compound & space group & method & 400–700 nm absorption cross section per volume of a sphere in water in the small-particle limit [μm²/μm³] & 700–1350 nm absorption cross section per volume of a sphere in water in the small-particle limit [μm²/μm³] \\
\hline
Pt3 Sb1 & No. 139 & DFT (r2SCAN) & 8.4 & 1.9 \\
Ga3 Pt2 Y1 & No. 191 & DFT (r2SCAN) & 21 & 7.2 \\
As2 S3 Te1 Y6 & No. 12 & DFT (r2SCAN) & 19 & 21 \\
Cu1 Mg1 Ni2 & No. 139 & DFT (r2SCAN) & 20 & 5.6 \\
Ag1 In5 Sr2 & No. 63 & DFT (r2SCAN) & 14 & 4.2 \\
La1 Se6 Sr5 & No. 12 & r2SCAN+rVV10 & 0.86 & 8.3 \\
Sn5Te6 & C2/m & r2SCAN+rVV10 & 11 & 2.8 \\
Ag3 Br2 Cl2 & No. 2 & r2SCAN+rVV10 & 4.3 & 28 \\
Al1 Au1 Pd1 & No. 2 & DFT (r2SCAN) & 21 & 4.6 \\
Ag1 Mg5 Pd2 & No. 55 & DFT (r2SCAN) & 24 & 2.9 \\
Ag2 S1 Se3 Tl2 & No. 5 & r2SCAN+rVV10 & 16 & 4.5 \\
F12 Hg4 K3 & No. 204 & DFT (r2SCAN) & 1.6 & 3.8 \\